Simulation summary

transition-state theory on r2SCAN+rVV10 (no better than guessing on published processes) gives the initial uptake of MoCl5 after the inhibitor aniline (100 Pa; a full layer wherever it stays) on bare Mo(110) versus AlN(0001), with NH2 on three in four of the top Al atoms and NH3 on the rest (precursor at 10 Pa) (remark: this method missed its lab check on sticking probabilities; first steps on ideal surfaces, not a film's selectivity; this approach missed its lab check on selectivity; uptake on AlN may be too low) a log10 of the uptake selectivity for Mo(110) over AlN (ratio of rates) at 250 °C of 3.2.